Calculated properties

formula	symmetry	case	theory	result
CrB-type ZrAl	Cmcm	(111) surface	r2SCAN	E_vac − E_F 4.14 eV
YOBr	P4/nmm	-	G₀W₀@r2SCAN	bandgap calculated with G0W0 6.71 eV
+0.5%-strained InP with zinc doping of 2×10¹³ cm⁻³	-	-	VASP (r2SCAN)	binding energy (BE) 39.2 meV; RMS radius 2.59 nm; carrier freeze-out temperature 48.8 K
Pt2ZnZr	Fm-3m	(111) facet	r2SCAN	E_vac − E_F 4.70 eV